the reaction ZrI4* + AlCl3* → AlCl3I* + ZrI3* on Al-terminated D023-ZrAl3(110) was studied in rev-vdW-DF2, where its Zr-I distance in the transition state (breaking bond) equals 4.83 Å, its I-Al distance in the transition state (forming bond) equals 3.06 Å, its magnitude of the transition state's imaginary frequency (rigid slab) equals 42 cm-1, its net Bader charge on the adsorbate in the transition state equals -2.27 e and its zero-point correction to the forward barrier equals -0.01 eV.